Calculated properties

When an O atom (bonded to 1 In and 2 Ga; 2.78 Å from the defect) at an O vacancy holding two H (charge 0; as two H on metals; the missing O was bonded to 2 Ga and 1 Zn; nearest metals Ga at 1.7 Å, Ga at 1.9 Å, Zn at 3.4 Å, In at 3.9 Å and Ga at 4.1 Å) in reduced-density amorphous InGaZnO4 (ρ = 5.24 g cm⁻³) is calculated with DFT-r2SCAN (remark: such values missed their lab check; a learned potential made the glass), the ¹⁷O quadrupole coupling C_Q (eQV_zz/h) is 5.63 MHz and the quadrupolar asymmetry parameter ηQ is 0.62.